Calculated properties

When substitutional Ge on the Al site paired with substitutional Si on the Al site in corundum (Al₂O₃) (charge -1, spin 1/2, about C3 symmetry, nucleus: O with 1 Si at 1.77 Å and 2 Al at 1.81 to 1.84 Å, 2.77 Å from the atom with the most spin, mean of 3 alike) is calculated with DD-PBE0 on HSE06 geometries (remark: this charge is never the stable one), the ¹⁷O isotropic hyperfine coupling constant is -28.4 MHz, the ¹⁷O anisotropic hfi parameter (A∥ − a)/2 is -4.09 MHz, the ¹⁷O NQCC is 4.80 MHz and the net spin within the atom's Voronoi cell is 0.040 electrons.

We ran r²SCAN on HSE06 geometries on In on Hf's site next to Lu on Hf's site in monoclinic HfO2 (P21/c) (charge -1, spin 1/2, about C1 symmetry, nucleus: O with 2 Hf at 2.01 to 2.13 Å and 1 In at 2.11 Å, 2.85 Å from the atom with the most spin) (remark: this charge is never the stable one; in a test radical the isotropic part was over 25% off the all-electron value) and found that its ¹⁷O isotropic hyperfine coupling constant is -8.68 MHz and its ¹⁷O anisotropic hfi parameter (A∥ − a)/2 is -7.93 MHz.

We ran PBEsol on HSE06 geometries on substitutional Ca on the Zr site paired with substitutional Cl on the O site in m-ZrO₂ (charge -2, spin 1/2, on the O site with 3 Zr at a mean 2.09 Å, about C1 symmetry, nucleus: O with 4 Zr at 2.16 to 2.29 Å, 3.75 Å from the atom with the most spin) and found that its ¹⁷O isotropic hyperfine coupling constant is -0.01 MHz, its ¹⁷O anisotropic hfi parameter (A∥ − a)/2 is -2.56 MHz, its ¹⁷O NQCC is -0.42 MHz and its net spin within the atom's Voronoi cell is 0.025 electrons.

When substitutional La on the Hf site paired with substitutional W on the Hf site in hafnium zirconium oxide HfZrO₄ (Pc, monoclinic) (polar orthorhombic phase, Hf and Zr in alternate (001) planes, charge -1, spin 1, about C1 symmetry, nucleus: O with 2 Zr at 2.08 to 2.34 Å, 1 W at 2.12 Å, 1 Hf at 2.21 Å and 1 O at 2.39 Å, 2.12 Å from the atom with the most spin) is calculated with PBEsol on HSE06 geometries, the ¹⁷O isotropic hyperfine coupling constant is 1.06 MHz, the ¹⁷O anisotropic hfi parameter (A∥ − a)/2 is 2.18 MHz, the ¹⁷O NQCC is -2.85 MHz and the net spin within the atom's Voronoi cell is 0.053 electrons.